Calculated properties

formula & system & method & remark & In 3d core-level shift (CLS) from the mean In binding energy in the pristine film [eV] \\
\hline
amorphous InGaZnO_x (In/Ga/Zn molar ratio 10/1/1) & In atom (neighbours O at 2.05, 2.06, 2.13, 2.24 and 2.25 Å; nearest metal In at 3.10 Å; 3.58 Å from the defect) at an O vacancy (charge +2; the missing O was bonded to 2 In and 1 Ga; nearest metals Ga at 1.3 Å, In at 2.4 Å, In at 2.5 Å, Zn at 2.9 Å and In at 3.3 Å) & r²SCAN ΔSCF & not checked against measurements; a learned potential made the glass; includes a lasting rearrangement of the glass; without the cell's charged background, about 0.2 eV higher per unit of positive charge & -0.17 \\